DFT results

## H-passivated Si(100)-2×1 (one H on every dimer atom) after H-to-F exchange at an areal density of 5.1 nm⁻², recoil ejection of SiF from the surface, kick along the outward normal to the group SiF as a whole, which has 3 Si-Si bonds to the surface and whose Si lies 1.52 Å below the highest atom, 1.18 nm² cell at 0 K
r2SCAN molecular dynamics results
remark: this method missed its lab check on differences between elements' cohesive energies; the threshold for a recoil of one of its atoms alone could be quite different
threshold recoil energy E_th: 8.27 eV
E_th(recoil)/E_removal(frozen atoms): 1.31